We ran r²SCAN+rVV10 on a polar Pca2_1 HfO₂(111) slab between the (0001) faces of two ruthenium electrodes shorted together (6 cation planes thick, hcp Ru strained to fit the film, abrupt single-domain model, polarization counted from cubic fluorite, with 1/2 O removed and 1/2 F added for each outermost cation at its top interface, polarized away from the top interface, planes counted from the interface that the polarization points away from) (remark: not checked against measurements) and found that its avg. cation Bader charge, cation plane no. 1 is 2.55 e, its avg. cation Bader charge, cation plane no. 2 is 2.65 e, its avg. cation Bader charge, cation plane no. 3 is 2.66 e, its avg. cation Bader charge, cation plane no. 4 is 2.66 e, its avg. cation Bader charge, cation plane no. 5 is 2.66 e and its avg. cation Bader charge, cation plane no. 6 is 2.51 e.

When Al_La-Al_La in A-lanthana (charge 0, Ci but nearly C2h symmetry, local vibrational mode: the 7th highest of 7) is calculated with r2SCAN (remark: its lab check passed, but had no case like this; may lie within the host's longitudinal optical band), the harmonic vibrational wavenumber is 580 1/cm.

We ran r²SCAN ΔSCF on an O atom (neighbours Zn at 1.89 Å (which has 4 O), In at 2.04 Å (4 O), In at 2.20 Å (6 O)) in amorphous In-Ga-Zn oxide (In:Ga:Zn = 2:3:1) (defect-free, quenched sample 3) (remark: not checked against measurements; a learned potential made the glass) and found that its O 1s BE shift vs. mean O BE of the defect-free film is -0.83 eV.

We ran r2SCAN on cubic SrTiO₃ (Pm-3m) containing 1.0×10²¹ cm⁻³ substitutional Sb on Ti sites (6.25% site fraction) (periodically repeated neutral dopants, lattice constants fixed at the undoped r2SCAN values, no SOC) (remark: the same calculation in HSE06 missed its lab check; forms that distort the whole host were lower) and found that its computed change in Eg with doping (host-like valence edge to host-like conduction edge) is 0.187 eV.

When interstitial Pd in MgAl2O4 spinel (Fd-3m) is calculated with HSE06 (remark: the guest may have taken a host atom's site), the closest palladium–oxygen distance, charge state +4 is 1.95 Å.

We ran PBEsol on the band of the Mo-N stretch of N bonded to Mo and three Ti (mixed with the symmetric Ti-N stretch of N bonded to Mo and three Ti; one mode per cell) at the reacting site after the step N-H* + MoO2Cl2 → N-MoO2Cl* + HCl on TiN(111) capped by a complete NH layer at the positions of the next N layer (0.9 nm² surface cell) (remark: an idealized termination; the product may have lower forms) and found that its mean bond length ⟨r⟩ of the stretching bonds is 1.857 Å.

We ran PBEsol on HSE06 geometries on Si_Hf-Si_Hf in monoclinic hafnia (P2₁/c) (charge +1, spin 1/2, about C1 symmetry, nucleus: Hf with 7 O at 2.01 to 2.27 Å, 2.27 Å from the atom with the most spin) and found that its net spin within the atom's Voronoi cell is -0.009 electrons.

When the Mo_Si defect in 4H-silicon carbide (4H polytype, charge 0, spin 1, on the quasi-cubic site of Si, about C3v symmetry, nucleus: Si with 4 C at 1.86 to 1.89 Å, 3.12 Å from the atom with the most spin, mean of 9 alike) is calculated with r²SCAN on HSE06 geometries (remark: the isotropic part lacks core polarization), the Si-29 contact hyperfine constant is -26.1 MHz and the ²⁹Si anisotropic hyperfine parameter b (with A∥ = a + 2b) is -1.53 MHz.

When the reaction Cu(hfac)(vtms)(g) + 1/2 CH3CH2OH(g) → Cu(s) + Hhfac(g) + vtms(g) + 1/2 CH3CHO(g) (Hhfac: hexafluoroacetylacetone (enol), hfac: hexafluoroacetylacetonate, vtms: vinyltrimethylsilane, SiC5H12) is calculated with r²SCAN+rVV10//rev-vdW-DF2 (remark: this method missed its lab check, putting depositions too far uphill), the ΔE_rxn (electronic) is 0.52 eV, the reaction free energy at 200 °C with each gas at 1 bar is -0.45 eV, the reaction free energy at 300 °C with each gas at 1 bar is -0.63 eV and the reaction free energy at 400 °C with each gas at 1 bar is -0.81 eV.

We ran HSE06 on r²SCAN geometries on an O atom (bonded to 3 Ga; 3.32 Å from the defect) at an O vacancy (charge 0; the missing O was bonded to 1 Ga and 3 Zn; nearest metals Zn at 1.7 Å, Zn at 1.8 Å, Zn at 1.9 Å, Ga at 3.0 Å and Zn at 3.2 Å) in amorphous GaZnO_x (Ga/Zn = 1/2) (remark: such values missed their lab check; a learned potential made the glass; includes a lasting rearrangement of the glass) and found that its ¹⁷O NMR quadrupolar coupling parameter C_Q is 6.24 MHz.

We ran harmonic transition-state theory on optB88-vdW//rev-vdW-DF2 on cyclo[CCHCHCHCHCH]* → cyclo[CCCHCHCHCH]* + H* on Pt(111) (remark: the same calculation in rev-vdW-DF2 missed its lab check on barriers) and found that its log10 k_fwd (s⁻¹) at 200 °C is 7.9, its log10 k_fwd (s⁻¹) at 300 °C is 9.2, its log10 k_fwd (s⁻¹) at 400 °C is 10.0 and its log10(k_rev/s⁻¹) at 300 °C, per site at unit coverages is 6.0.

We ran r²SCAN on r²SCAN+rVV10 geometries on the reaction Ge-O + HCl → Ge-Cl + H-O of one molecule with one Ge-O bond in amorphous GeO2 (lowest found in a search over such bonds) (remark: barely checked against measurements; a learned potential made the glass; probably about 0.2 eV too low, to judge by coupled cluster on molecules; a higher saddle may lie on the way) and found that its ETS (vs. free gas + empty glass) is 0.19 eV.

We ran r2SCAN on an O atom (bonded to 3 In; 3.15 Å from the defect) at an O vacancy (charge +2; the missing O was bonded to 3 In; nearest metals In at 2.0 Å, In at 2.5 Å, In at 3.4 Å, In at 3.5 Å and In at 3.7 Å) in amorphous InZnO_x (In/Zn = 2/1) (remark: such values missed their lab check; a learned potential made the glass) and found that its ¹⁷O NMR quadrupolar coupling parameter C_Q is 5.33 MHz and its electric field gradient asymmetry parameter is 0.57.

We ran RPBE on a niobium adatom on cobalt (0001) (unreacted with the surface) (remark: the same calculation in r2SCAN+rVV10 missed its lab check) and found that its adatom binding energy Eb, free-atom reference (positive = bound) is 5.24 eV.

When the [011]-oriented step edge on the (100) face of cubic nickel (Fm-3m) (7-fold coordinated Ni atom (neighbors within 2.94 Å) on the stepped (7 -1 1) surface with 8.6 Å wide terraces and unreconstructed single-layer steps) is calculated with PBEsol, the z − z_bulk (z along the outward normal of the vicinal surface) is -0.11 Å, the average relative bond-length change Δd/d_bulk is -1.9 %, the occupied d-band center relative to the Fermi level is -1.67 eV and the site-resolved magnetic moment is 0.74 Bohr magnetons.

We ran LAK on r²SCAN geometries on an O atom (bonded to 2 In and 2 Zn; 2.84 Å from the defect) at an O vacancy holding one H (charge +1; as H on metal; the missing O was bonded to 2 In and 2 Zn; nearest metals Zn at 1.7 Å, Zn at 1.8 Å, In at 2.5 Å, In at 2.7 Å and Zn at 3.6 Å) in amorphous multicomponent oxide with In, Ga and Zn cations in a mole ratio of 3:1:1 (remark: such values missed their lab check; a learned potential made the glass) and found that its ¹⁷O NMR quadrupolar coupling parameter C_Q is 2.79 MHz.